Task: estimate the r2SCAN with HSE06 band edges + a polaron self-interaction correction result for Ag_Ba in rhombohedral barium titanate (R3m) (remark: a charge may not be stable; this method missed its lab check on levels).
Answer: E_ZPL (electron capture, initial charge 0) 2.94 eV, lattice reorganization energy λ (e⁻ capture, initial q = 0) 1.06 eV, mean phonon energy Eph for capture of an electron by the 0 charge state 52 meV, Huang–Rhys factor (lower bound) for electron capture in the 0 charge state 20.3, classical activation energy for non-radiative electron capture by a centre of charge 0 0.82 eV and emission linewidth at 300 K for electron capture by the 0 charge state 0.64 eV

Task: estimate the HSE06 result for Pt_Ga in AlGa₇As₈ (F-43m) (ordered alloy, Wyckoff position 4a, coordinated by 4 As at an average distance of 2.46 Å).
Answer: ZPL energy for hole capture by the -1 charge state 0.78 eV, lattice relaxation energy for hole capture by the -1 charge state 0.11 eV, average phonon energy for hole capture in charge state -1 24 meV, HR factor S, lower limit (h⁺ capture, charge state -1) 4.5, classical activation barrier to radiationless hole capture at a centre of charge -1 1.06 eV and emission peak energy for radiative hole capture in charge state -1 0.67 eV

Task: estimate the HSE06 result for Ru_Ge in cristobalite-like germanium diselenide (I-42d) (remark: a lower state may be missing).
Answer: ZPL energy for hole capture by the -1 charge state 1.46 eV, lattice relaxation energy for hole capture by the -1 charge state 0.39 eV, average phonon energy for hole capture in charge state -1 20 meV, HR factor S, lower limit (h⁺ capture, charge state -1) 19.7, classical activation barrier to radiationless hole capture at a centre of charge -1 0.75 eV and emission peak energy for radiative hole capture in charge state -1 1.07 eV

Task: estimate the r2SCAN with HSE06 band edges result for Ge_Zn in Zn₇MgSe₈ (F-43m) (atomically ordered alloy, substitution at the 4b Wyckoff site, 4 neighbouring Se atoms, average site–Se distance 2.47 Å).
Answer: ZPL energy for hole capture by the 0 charge state 1.29 eV, lattice relaxation energy for hole capture by the 0 charge state 0.36 eV, average phonon energy for hole capture in charge state 0 21 meV, HR factor S, lower limit (h⁺ capture, charge state 0) 17.6, classical activation barrier to radiationless hole capture at a centre of charge 0 0.59 eV and luminescence band width at 300 K for capture of a hole by the defect with charge 0 0.33 eV

Task: estimate the r2SCAN with HSE06 band edges + a polaron self-interaction correction result for Sr_Y in trigonal yttrium oxyfluoride (remark: a charge may not be stable; this method missed its lab check on levels).
Answer: E_ZPL (electron capture, initial charge 0) 5.13 eV, lattice reorganization energy λ (e⁻ capture, initial q = 0) 1.26 eV, mean phonon energy Eph for capture of an electron by the 0 charge state 44 meV, Huang–Rhys factor (lower bound) for electron capture in the 0 charge state 28.4, classical activation energy for non-radiative electron capture by a centre of charge 0 2.96 eV and emission linewidth at 300 K for electron capture by the 0 charge state 0.67 eV

Task: estimate the r2SCAN with HSE06 band edges result for Re_Hf in HZO (P2₁) (atomically ordered alloy).
Answer: ZPL energy for hole capture by the 0 charge state 3.04 eV, lattice relaxation energy for hole capture by the 0 charge state 1.23 eV, average phonon energy for hole capture in charge state 0 60 meV, HR factor S, lower limit (h⁺ capture, charge state 0) 20.5, classical activation barrier to radiationless hole capture at a centre of charge 0 0.67 eV and luminescence band width at 300 K for capture of a hole by the defect with charge 0 0.71 eV

Task: estimate the DD-RSH-CAM result for a vanadium dopant on a lithium site in ferroelectric lithium niobate (R3c) (remark: this method missed its lab check on levels).
Answer: E_ZPL (electron capture, initial charge +3) 3.34 eV, lattice reorganization energy λ (e⁻ capture, initial q = +3) 1.35 eV, mean phonon energy Eph for capture of an electron by the +3 charge state 82 meV, Huang–Rhys factor (lower bound) for electron capture in the +3 charge state 16.4, classical activation energy for non-radiative electron capture by a centre of charge +3 0.73 eV and free-to-bound emission peak (radiative electron capture, initial q = +3) 1.99 eV

Q: What does r2SCAN with HSE06 band edges give for Znᵢ in luzonite-type AlGa₃As₄ (atomically ordered alloy) (remark: a lower state may be missing)?
A: The ZPL energy for hole capture by the +1 charge state is 0.92 eV, the lattice relaxation energy for hole capture by the +1 charge state is 0.11 eV and the luminescence band width at 300 K for capture of a hole by the defect with charge +1 is 0.18 eV.

Q: What does DD-RSH-CAM give for C on In's site in InAl3As4 (P-43m) (an ordered alloy) (remark: this method missed its lab check on levels)?
A: The ZPL energy for hole capture by the 0 charge state is 1.42 eV, the lattice relaxation energy for hole capture by the 0 charge state is 0.21 eV, the average phonon energy for hole capture in charge state 0 is 32 meV, the HR factor S, lower limit (h⁺ capture, charge state 0) is 6.7, the classical activation barrier to radiationless hole capture at a centre of charge 0 is 1.69 eV and the emission peak energy for radiative hole capture in charge state 0 is 1.20 eV.

Q: What does r2SCAN+rVV10 with HSE06 band edges give for Ruᵢ in stibnite antimony trisulfide (remark: a lower state may be missing)?
A: The ZPL energy for hole capture by the -2 charge state is 0.97 eV, the lattice relaxation energy for hole capture by the -2 charge state is 0.29 eV, the average phonon energy for hole capture in charge state -2 is 23 meV, the HR factor S, lower limit (h⁺ capture, charge state -2) is 12.8, the classical activation barrier to radiationless hole capture at a centre of charge -2 is 0.39 eV and the luminescence band width at 300 K for capture of a hole by the defect with charge -2 is 0.30 eV.

Q: What does r2SCAN with HSE06 band edges give for interstitial Si in monoclinic ZrO2 (P21/c) (remark: a lower state may be missing)?
A: The ZPL energy for hole capture by the +2 charge state is 2.95 eV, the lattice relaxation energy for hole capture by the +2 charge state is 1.28 eV and the luminescence band width at 300 K for capture of a hole by the defect with charge +2 is 0.73 eV.

Task: estimate the HSE06 result for interstitial Fe in Dy2O3 (Ia-3) (remark: a lower state may be missing; this method missed its lab check on levels).
Answer: ZPL energy for hole capture by the +1 charge state 3.04 eV, lattice relaxation energy for hole capture by the +1 charge state 1.07 eV, average phonon energy for hole capture in charge state +1 53 meV, HR factor S, lower limit (h⁺ capture, charge state +1) 20.1, classical activation barrier to radiationless hole capture at a centre of charge +1 0.91 eV and emission peak energy for radiative hole capture in charge state +1 1.97 eV

Q: What does DD-RSH-CAM give for vanadium (V, which isn't a vacancy) on Ga's site in GaAlSb2 (P-4m2) (an ordered alloy) (remark: this method missed its lab check on levels)?
A: The E_ZPL (electron capture, initial charge 0) is 0.66 eV, the lattice reorganization energy λ (e⁻ capture, initial q = 0) is 0.17 eV, the mean phonon energy Eph for capture of an electron by the 0 charge state is 20 meV, the Huang–Rhys factor (lower bound) for electron capture in the 0 charge state is 8.4, the classical activation energy for non-radiative electron capture by a centre of charge 0 is 0.36 eV and the free-to-bound emission peak (radiative electron capture, initial q = 0) is 0.49 eV.

Task: estimate the DD-RSH-CAM result for Cu on In's site in InAl3P4 (P-43m) (an ordered alloy) (remark: this method missed its lab check on levels).
Answer: ZPL energy for hole capture by the -2 charge state 1.86 eV, lattice relaxation energy for hole capture by the -2 charge state 0.17 eV, average phonon energy for hole capture in charge state -2 39 meV, HR factor S, lower limit (h⁺ capture, charge state -2) 4.4, classical activation barrier to radiationless hole capture at a centre of charge -2 4.16 eV and emission peak energy for radiative hole capture in charge state -2 1.69 eV

Q: What does r2SCAN+rVV10 with HSE06 band edges give for Pt_Mg in CdMg₃Te₄ (P-43m) (atomically ordered alloy)?
A: The ZPL energy for hole capture by the -1 charge state is 1.67 eV, the lattice relaxation energy for hole capture by the -1 charge state is 0.28 eV, the average phonon energy for hole capture in charge state -1 is 17 meV, the HR factor S, lower limit (h⁺ capture, charge state -1) is 16.4, the classical activation barrier to radiationless hole capture at a centre of charge -1 is 1.72 eV and the luminescence band width at 300 K for capture of a hole by the defect with charge -1 is 0.29 eV.

Q: What does r2SCAN with HSE06 band edges give for Pdᵢ in CuAu-I AlGaAs₂ (atomically ordered alloy) (remark: a lower state may be missing)?
A: The E_ZPL (electron capture, initial charge +1) is 1.68 eV, the lattice reorganization energy λ (e⁻ capture, initial q = +1) is 0.24 eV and the emission linewidth at 300 K for electron capture by the +1 charge state is 0.27 eV.

Task: estimate the r2SCAN+rVV10 with HSE06 band edges result for Mo_Ge in Ge₄Se₃S (P-1) (ordered alloy, Wyckoff 2i, site coordination 1 S + 2 Se, d_avg = 2.53 Å).
Answer: E_ZPL (electron capture, initial charge +1) 0.77 eV, lattice reorganization energy λ (e⁻ capture, initial q = +1) 0.24 eV, mean phonon energy Eph for capture of an electron by the +1 charge state 21 meV, Huang–Rhys factor (lower bound) for electron capture in the +1 charge state 11.3, classical activation energy for non-radiative electron capture by a centre of charge +1 0.29 eV and emission linewidth at 300 K for electron capture by the +1 charge state 0.27 eV

Q: What does r2SCAN with HSE06 band edges + a polaron self-interaction correction give for Li on Ga's site in GaAl7N8 (Cm) (an ordered alloy)?
A: The E_ZPL (electron capture, initial charge -1) is 3.07 eV, the lattice reorganization energy λ (e⁻ capture, initial q = -1) is 0.74 eV, the mean phonon energy Eph for capture of an electron by the -1 charge state is 76 meV, the Huang–Rhys factor (lower bound) for electron capture in the -1 charge state is 9.8, the classical activation energy for non-radiative electron capture by a centre of charge -1 is 1.83 eV and the emission linewidth at 300 K for electron capture by the -1 charge state is 0.59 eV.

Q: What does DD-RSH-CAM give for Nb_Ge in Ge₄SeS₃ (P-1) (ordered compound, not a random alloy, Wyckoff site 2i, 3 × S at d_avg = 2.44 Å)?
A: The E_ZPL (electron capture, initial charge +1) is 1.10 eV.

Q: What does HSE06 give for Cr_C in silicon carbodiimide nitride (Aea2) (remark: this method missed its lab check on levels)?
A: The ZPL energy for hole capture by the -1 charge state is 3.58 eV, the lattice relaxation energy for hole capture by the -1 charge state is 1.09 eV, the average phonon energy for hole capture in charge state -1 is 80 meV, the HR factor S, lower limit (h⁺ capture, charge state -1) is 13.7, the classical activation barrier to radiationless hole capture at a centre of charge -1 is 1.42 eV and the emission peak energy for radiative hole capture in charge state -1 is 2.49 eV.

Task: estimate the DD-RSH-CAM result for Ni_Al in AlGa₃P₄ (P-43m) (atomically ordered alloy) (remark: this method missed its lab check on levels).
Answer: E_ZPL (electron capture, initial charge 0) 2.13 eV, lattice reorganization energy λ (e⁻ capture, initial q = 0) 0.14 eV, mean phonon energy Eph for capture of an electron by the 0 charge state 37 meV, Huang–Rhys factor (lower bound) for electron capture in the 0 charge state 3.9, classical activation energy for non-radiative electron capture by a centre of charge 0 6.91 eV and free-to-bound emission peak (radiative electron capture, initial q = 0) 1.99 eV

Q: What does r2SCAN with HSE06 band edges give for Pdᵢ in LiNbO3-type lithium tantalate (remark: a lower state may be missing; a charge may not be stable; the guest may have taken a host atom's site)?
A: The E_ZPL (electron capture, initial charge +3) is 3.00 eV, the lattice reorganization energy λ (e⁻ capture, initial q = +3) is 1.28 eV, the mean phonon energy Eph for capture of an electron by the +3 charge state is 65 meV, the Huang–Rhys factor (lower bound) for electron capture in the +3 charge state is 19.6, the classical activation energy for non-radiative electron capture by a centre of charge +3 is 0.58 eV and the emission linewidth at 300 K for electron capture by the +3 charge state is 0.74 eV.

Task: estimate the r2SCAN with HSE06 band edges + a polaron self-interaction correction result for K at the Zn position in inverse spinel dizinc stannate (P4122) (on the 4c site with 4 O neighbours at a mean 1.99 Å) (remark: this method missed its lab check on levels).
Answer: E_ZPL (electron capture, initial charge 0) 2.21 eV, lattice reorganization energy λ (e⁻ capture, initial q = 0) 0.71 eV, mean phonon energy Eph for capture of an electron by the 0 charge state 67 meV, Huang–Rhys factor (lower bound) for electron capture in the 0 charge state 10.6, classical activation energy for non-radiative electron capture by a centre of charge 0 0.79 eV and emission linewidth at 300 K for electron capture by the 0 charge state 0.55 eV

Q: What does HSE06 give for Gd_B in zinc blende boron phosphide (F-43m) (remark: not converged with the cell's size)?
A: The E_ZPL (electron capture, initial charge +1) is 1.57 eV, the lattice reorganization energy λ (e⁻ capture, initial q = +1) is 0.14 eV, the mean phonon energy Eph for capture of an electron by the +1 charge state is 52 meV, the Huang–Rhys factor (lower bound) for electron capture in the +1 charge state is 2.7, the classical activation energy for non-radiative electron capture by a centre of charge +1 is 3.66 eV and the free-to-bound emission peak (radiative electron capture, initial q = +1) is 1.43 eV.

Task: estimate the r2SCAN+rVV10 with HSE06 band edges result for Re_Al in zinc blende aluminum antimonide.
Answer: E_ZPL (electron capture, initial charge +1) 1.36 eV, lattice reorganization energy λ (e⁻ capture, initial q = +1) 0.09 eV and emission linewidth at 300 K for electron capture by the +1 charge state 0.16 eV

Task: estimate the r2SCAN with HSE06 band edges result for N_O in tungsten trioxide (P2₁/c) (4e Wyckoff site, 2 W neighbours, mean distance 1.97 Å) (remark: this method missed its lab check on levels).
Answer: E_ZPL (electron capture, initial charge 0) 1.59 eV, lattice reorganization energy λ (e⁻ capture, initial q = 0) 0.95 eV, mean phonon energy Eph for capture of an electron by the 0 charge state 76 meV, Huang–Rhys factor (lower bound) for electron capture in the 0 charge state 12.6 and classical activation energy for non-radiative electron capture by a centre of charge 0 0.11 eV

Task: estimate the DD-RSH-CAM result for Re_Ga in zinc blende gallium phosphide (F-43m).
Answer: ZPL energy for hole capture by the -1 charge state 1.81 eV, lattice relaxation energy for hole capture by the -1 charge state 0.20 eV, average phonon energy for hole capture in charge state -1 30 meV, HR factor S, lower limit (h⁺ capture, charge state -1) 6.7, classical activation barrier to radiationless hole capture at a centre of charge -1 3.21 eV and emission peak energy for radiative hole capture in charge state -1 1.61 eV

Q: What does DD-RSH-CAM give for a vanadium dopant on a silicon site in zircon (ZrSiO₄) (remark: this method missed its lab check on levels)?
A: The E_ZPL (electron capture, initial charge +1) is 4.48 eV, the lattice reorganization energy λ (e⁻ capture, initial q = +1) is 1.37 eV, the mean phonon energy Eph for capture of an electron by the +1 charge state is 107 meV, the Huang–Rhys factor (lower bound) for electron capture in the +1 charge state is 12.8, the classical activation energy for non-radiative electron capture by a centre of charge +1 is 1.77 eV and the free-to-bound emission peak (radiative electron capture, initial q = +1) is 3.11 eV.

Q: What does r2SCAN+rVV10 with HSE06 band edges give for interstitial Pt in 1T-HfS2 (P-3m1) (remark: a lower state may be missing)?
A: The E_ZPL (electron capture, initial charge +2) is 1.04 eV, the lattice reorganization energy λ (e⁻ capture, initial q = +2) is 0.34 eV, the mean phonon energy Eph for capture of an electron by the +2 charge state is 30 meV, the Huang–Rhys factor (lower bound) for electron capture in the +2 charge state is 11.6, the classical activation energy for non-radiative electron capture by a centre of charge +2 is 0.35 eV and the emission linewidth at 300 K for electron capture by the +2 charge state is 0.33 eV.

Task: estimate the DD-RSH-CAM result for Na_Al in AlInP₂ (P-4m2).
Answer: E_ZPL (electron capture, initial charge -1) 1.62 eV, lattice reorganization energy λ (e⁻ capture, initial q = -1) 0.32 eV, mean phonon energy Eph for capture of an electron by the -1 charge state 29 meV, Huang–Rhys factor (lower bound) for electron capture in the -1 charge state 11.0, classical activation energy for non-radiative electron capture by a centre of charge -1 1.33 eV and free-to-bound emission peak (radiative electron capture, initial q = -1) 1.30 eV

Task: estimate the r2SCAN+rVV10 with HSE06 band edges result for Mnᵢ in α-arsenic triselenide (remark: a lower state may be missing).
Answer: ZPL energy for hole capture by the 0 charge state 1.22 eV and lattice relaxation energy for hole capture by the 0 charge state 1.03 eV

Task: estimate the HSE06 result for Cl_C in boron carbide (Cm) (at the 2a Wyckoff position with 4 B nearest neighbours, average distance 1.56 Å).
Answer: E_ZPL (electron capture, initial charge +3) 1.99 eV, lattice reorganization energy λ (e⁻ capture, initial q = +3) 0.20 eV, mean phonon energy Eph for capture of an electron by the +3 charge state 80 meV, Huang–Rhys factor (lower bound) for electron capture in the +3 charge state 2.5, classical activation energy for non-radiative electron capture by a centre of charge +3 4.05 eV and free-to-bound emission peak (radiative electron capture, initial q = +3) 1.79 eV